Computed values

- HO₂⁻-mediated Si–H bond oxidation of the Si model cluster SiH(SiH₃)F–H in water, 3 further explicit waters, etchant at 1 mol/L, multistep oxidation: ωB97M-V/SMD//B3LYP-D4 (remark: this method missed its lab check; no saddle was found, so a constrained structure stands in for it) electronic energy of the first transition state relative to the separated reactants (Si-O forms) -30.8 kJ/mol
- N₂H₄ adsorbed on fluorinated β-Ga₂O₃(010) with 2.9 terminal and 8.7 bridging F per nm², coverage 0.73 per nm², intact: r2SCAN+rVV10 (remark: not checked against measurements; the surface is metastable, as it has a lower form; a bond of the surface opens) adsorption energy (negative if bound) -2.32 eV
- MoC [P-6m2], Si on Mo's site: DFT-r2SCAN Bader charge of Si 1.86 e, magnetic moment of Si 0 μB, relaxation volume -0.8 Å³, shortest Si-C distance 2.08 Å, shortest Si-Mo distance 2.60 Å
- Ge-doped InAlP₂ (P-4m2, 6.25% of In sites substituted, 6.8×10²⁰ cm⁻³), ordered alloy, periodic array of neutral dopants, at the undoped r2SCAN lattice, no spin-orbit coupling: TASK on r2SCAN geometries (remark: not checked against measurements; one dopant per cell can't show mixed charge states) number of free carriers per dopant in the host's bands 0.00